r2SCAN with HSE06 band edges run on zinc blende GaAs, point defect W(Ga) (remark: such peaks were too low in GaN) finished: PL band maximum ħω_max for radiative capture of a VBM hole in charge state 0 = 0.80 eV
r2SCAN with HSE06 band edges run on zinc-blende ZnSe [F-43m], Sb on Zn's site (remark: such peaks were too low in GaN) finished: PL band maximum ħω_max for radiative capture of a VBM hole in charge state 0 = 1.29 eV